Simulation summary

| formula | symmetry | theory | mean bond length at the Ag site for 9-fold coordination [Å] |
|---|---|---|---|
| Cu2Ag2In3Sn | Pmm2 | DFT-PBE | 2.881 |